DFT results

Formula & Space group & Functional & Mixing energy relative to ScRuCo$_2$C and ZrRuCo$_2$C in the P4/mmm structure [meV per atom] & Poisson's ratio (Voigt–Reuss–Hill average) & Longitudinal wave velocity of the polycrystalline aggregate [km/s] & Polycrystalline shear wave velocity [km/s] & Debye temperature (elastic) [K] \\
\hline
ZrScRu$_2$Co$_4$C$_2$ & I4/mmm & PBEsol & -5.048 & 0.293 & 6.947 & 3.760 & 551.5 \\